Sn5PbSiO8 (space group Imm2) by r2SCAN → formation energy -1.67 eV per atom
Ta2VAlN2 (space group P4/nmm) by PET-MAD-S 1.6 (machine-learned potential) → formation energy -0.83 eV per atom
TiNi4Cu (space group F-43m) by SevenNet-0 (machine-learned potential) → formation energy -0.23 eV per atom
Ca2Mg2AsTe2Cl (space group Imm2) by HSE06 → formation energy -1.38 eV per atom